PBE run on LaIrGe (P-6m2) finished: total magnetic moment per atom = 0.0 μB per atom
r2SCAN+rVV10 run on Mg(IO3)2 (P3) finished: total magnetic moment per atom = 0.0 μB per atom
r2SCAN run on Rh2Se3 (Pbcn) finished: total magnetic moment per atom = 0.0 μB per atom
r2SCAN+rVV10 run on IrSeBr (Pmmn) finished: total magnetic moment per atom = 0.0 μB per atom